{"formula": "TiSnS4", "sg": "P2/m", "case": "at 4 GPa", "xc": "LDA", "average DOS within approximately ±0.2 eV of the Fermi level [states/eV per atom]": 0.181}
{"formula": "tetragonal AlMnLa2O6", "sg": "#123", "xc": "MS2", "remark": "doubtful: the run may have ended in a false, metastable or unconverged electronic or spin state", "average DOS within approximately ±0.2 eV of the Fermi level [states/eV per atom]": 0.200, "spin polarisation near the Fermi level [%]": -92.40, "maximum local spin moment [Bohr magnetons]": 1.789}
{"formula": "TiCo2Ni", "sg": "P4/mmm", "xc": "PBEsol", "average DOS within approximately ±0.2 eV of the Fermi level [states/eV per atom]": 0.952, "mean magnitude of the group velocity on the Fermi surface [10⁵ m/s]": 2.395, "spin polarisation near the Fermi level [%]": -49.03, "maximum local spin moment [Bohr magnetons]": 0.844}
{"formula": "cubic scandium(II) hydride", "sg": "#225", "case": "at the lattice parameters of TiH2", "xc": "r2SCAN", "average DOS within approximately ±0.2 eV of the Fermi level [states/eV per atom]": 0.178, "mean magnitude of the group velocity on the Fermi surface [10⁵ m/s]": 6.943}
{"formula": "HfReS2Se2", "sg": "P-6m2", "xc": "r2SCAN", "average DOS within approximately ±0.2 eV of the Fermi level [states/eV per atom]": 0.384}
{"formula": "zinc-blende niobium(III) nitride", "xc": "revPBE", "average DOS within approximately ±0.2 eV of the Fermi level [states/eV per atom]": 0.673}
{"formula": "orthorhombic AgAuCu2", "sg": "#25", "case": "biaxially strained by +1% in the (001) plane, cell otherwise fixed", "xc": "PBE", "remark": "doubtful", "average DOS within approximately ±0.2 eV of the Fermi level [states/eV per atom]": 0.303}
{"formula": "monoclinic ZrHfN2", "sg": "#12", "case": "+3% [001] uniaxial strain", "xc": "PBE", "average DOS within approximately ±0.2 eV of the Fermi level [states/eV per atom]": 0.251, "energy difference ΔE with respect to the unstrained lattice [meV/atom]": 13.84, "stress along the uniaxial loading direction (positive for tension) [GPa]": 12.18}
{"formula": "tetragonal PtNa4O4", "sg": "#87", "xc": "LAK", "average DOS within approximately ±0.2 eV of the Fermi level [states/eV per atom]": 1.010}
{"formula": "Li2Bi", "sg": "Fd-3m", "case": "on the lattice of Au2Bi", "xc": "TPSS", "average DOS within approximately ±0.2 eV of the Fermi level [states/eV per atom]": 0.538}
{"formula": "Ba2FeNbO6", "sg": "P4/mmm", "xc": "PBEsol", "remark": "not the ground state", "average DOS within approximately ±0.2 eV of the Fermi level [states/eV per atom]": 0.258, "spin polarisation near the Fermi level [%]": -44.21, "maximum local spin moment [Bohr magnetons]": 3.317}
{"formula": "monoclinic Cu3GeO4", "sg": "#8", "xc": "vdW-DF-cx", "average DOS within approximately ±0.2 eV of the Fermi level [states/eV per atom]": 0.826, "maximum local spin moment [Bohr magnetons]": 0.000}